crystal, symmetry, case, experiment, functional, remark, result
SrAu4Bi4, I4/m, -, -, PET-OMat-S (machine-learned potential), -, shear modulus (Hill average) 6.05 GPa; Young's modulus (Hill average) 17.18 GPa; elastic constant C11 41.36 GPa; elastic constant C12 27.53 GPa; elastic constant C13 32.37 GPa; elastic constant C33 73.16 GPa
BaFe2Se4, I4/m, +1.5% biaxial strain in the (001) plane, -, DFT (LDA), not the ground state; doubtful, "energy relative to the unstrained cell 3.665 meV/atom; mean in-plane stress, positive in tension 1.467 GPa"
PbH3BrClF, Pnma, -, -, HSE06+D3(BJ), -, electron effective mass 1.46 m_e
BaOsGeO6, P312, "+3.6% shear, axes [1-100] and [11-20]", -, DFT-HSE06, -, computed band gap 1.48 eV
Sr2RhCoSi2, P-4m2, +2.4% biaxial strain in the (001) plane, -, DFT-r2SCAN, -, volume 24.5 Å³/atom
Cu8Ga, I4/mmm, -, -, HISS, -, computed band gap 0.00 eV
delafossite CuAlO2, R-3m, uniaxial [0001] strain of -1%, -, LAK, -, "energy relative to the unstrained cell 1.909 meV/atom; uniaxial stress, positive in tension -5.498 GPa"
TaW2BC, Pmc21, -, -, DFT-PBEsol, -, volume 11.6 Å³/atom
PI5, P4/nmm, -, -, r²SCAN+D3(BJ), -, lattice constant a 8.328 Å; lattice constant c 6.915 Å; density 4.608 g/cm³; mean distance to the nearest neighbour 2.597 Å
TeSe, P1, uniaxial [100] strain of -1%, -, r²SCAN+D3(BJ), -, volume 30.0 Å³/atom
Mg3ZnV2O8, R-3m, -, -, DFT-PBEsol, -, volume 10.4 Å³/atom
HfMoS2Te2, P-6m2, -, -, DFT (LDA), -, density of states within about 0.2 eV of the Fermi level 0.496 states/eV per atom
rhombohedral Sb2Te3, R-3m, "+2.25% shear, axes [1-100] and [0001]", "unstrained Sb2Te3 (rhombohedral, R-3m): band gap 0.3 eV", r²SCANh, -, computed band gap 0.49 eV
Hf4AuC2As, P-6m2, -, -, PET-OMat-S (machine-learned potential), -, bulk modulus 163 GPa
MgC2, P42/mnm, "(110) biaxial strain, ε = +1.5%", -, DFT-HSE06, -, volume 13.0 Å³/atom
B2PAs, I-42d, -, -, DFT-r2SCAN, -, computed band gap 1.37 eV
Ta7W, R-3m, -, -, DFT-HSE06, -, density of states within about 0.2 eV of the Fermi level 0.862 states/eV per atom
La8As2Sb2SeS3, C2/m, -, -, PET-OMat-S (machine-learned potential), -, volume 29.2 Å³/atom
HfZrPt2AlBi, I-4, uniaxial [001] strain of +1%, -, DFT-PBEsol, -, "hole mass (harmonic mean over directions) 0.612 m_e; energy relative to the unstrained cell 0.898 meV/atom; uniaxial stress, positive in tension 1.389 GPa"
Cu2In2O2SSe, P4mm, -, -, DFT (LDA), -, formation energy -0.81 eV/atom
TaMo2, Fd-3m, -, -, SCAN, doubtful: it includes the strain energy of another functional's geometry, formation energy 0.09 eV/atom
Zr2MnZn, P4/mmm, -, -, DFT-r2SCAN, -, volume 17.1 Å³/atom
orthorhombic perovskite SrMoO3, Imma, "(001) biaxial strain, ε = +0.8%", -, DFT-r2SCAN, -, longest distance from Sr to its first shell of neighbours 2.830 Å; strain normal to the (001) plane -0.738 %
LiNbRuGe, F-43m, -, -, PET-OMat-S+D3(BJ) (machine-learned potential), -, longitudinal speed of sound in a polycrystal 6.036 km/s; transverse speed of sound in a polycrystal 3.298 km/s; elastic Debye temperature 456.0 K